KBe2BO3F2 in R32
functional: DFT (PBEsol)
lowest optical phonon at the zone centre (negative if imaginary): 76.68 cm⁻¹
mean electronic relative permittivity: 2.219
long-wavelength refractive index (mean over directions): 1.490
birefringence (extraordinary less ordinary index): -0.091
measured: refractive index = 1.487 (at 400 nm, in the basal plane), size of the birefringence = 0.08 (single crystal, at 200 nm)

MnGe in P6/mmm
functional: PET-OMat-S (machine-learned potential)
lowest optical phonon at the zone centre (negative if imaginary): 141.7 cm⁻¹

MoPd6Al in P4/mmm
functional: PET-OMat-S (machine-learned potential)
lowest optical phonon at the zone centre (negative if imaginary): 96.76 cm⁻¹

K2BeO2 in I4/mmm
functional: MACE-MPA-0 (machine-learned potential)
lowest optical phonon at the zone centre (negative if imaginary): 74.17 cm⁻¹

MgTeO4 in I-4
functional: DFT (PBEsol)
remark: doubtful
lowest optical phonon at the zone centre (negative if imaginary): 95.28 cm⁻¹

BaLaPd2P2 in P-3m1, at 3 GPa
functional: DFT (PBEsol)
lowest optical phonon at the zone centre (negative if imaginary): 74.33 cm⁻¹

MgNa2SiSe4 in I-42m, in the MgAg2SiSe4 lattice
functional: r2SCAN meta-GGA
lowest optical phonon at the zone centre (negative if imaginary): 44.46 cm⁻¹

KNa2LaI6 in R3, (0001) biaxial strain, ε = +1.5%
functional: DFT (PBEsol)
lowest optical phonon at the zone centre (negative if imaginary): 27.83 cm⁻¹
mean electronic relative permittivity: 3.515
long-wavelength refractive index (mean over directions): 1.875
birefringence (extraordinary less ordinary index): 0.008

CdHgZnSe3 in Imm2
functional: PET-OMAD-S (machine-learned potential)
lowest optical phonon at the zone centre (negative if imaginary): 27.04 cm⁻¹
mean lattice thermal conductivity at 300 K: 1.302 W/(m K)
mean lattice thermal conductivity at 300 K with a single isotope of each element: 1.314 W/(m K)

hexagonal CdSe
functional: r2SCAN meta-GGA
lowest optical phonon at the zone centre (negative if imaginary): 33.95 cm⁻¹

MgCd3SSe3 in R3m
functional: DFT (PBEsol)
lowest optical phonon at the zone centre (negative if imaginary): 28.54 cm⁻¹

InSi2 in R-3m
functional: HSE06 hybrid DFT
lowest optical phonon at the zone centre (negative if imaginary): 34.30 cm⁻¹

baddeleyite-type TiO2 in P2_1/c, +3% equibiaxial strain in (001), other strain components zero
functional: PET-MAD-S 1.6 (machine-learned potential)
lowest optical phonon at the zone centre (negative if imaginary): 90.68 cm⁻¹

ordered CaCuP0.5As0.5 in P-6m2
functional: PET-OMAD-S (machine-learned potential)
lowest optical phonon at the zone centre (negative if imaginary): 90.29 cm⁻¹

Cs3KPt2H4 in P-4m2, on the lattice of KRb3Pt2H4
functional: r2SCAN meta-GGA
lowest optical phonon at the zone centre (negative if imaginary): 25.55 cm⁻¹
mean electronic relative permittivity: 3.572
long-wavelength refractive index (mean over directions): 1.890
birefringence (extraordinary less ordinary index): -0.012

CsNaS in P-6m2
functional: vdW-DF3-opt1
lowest optical phonon at the zone centre (negative if imaginary): 78.63 cm⁻¹